Computed values

tetragonal Mn$_2$AlZn in P4/mmm, #123 was studied in WC, where its net magnetization equals 1.34 μB/atom. Within PBEsol+SOC, Fe3Pd4 in C2/m is found to have a calculated energy gap of 0.00 eV.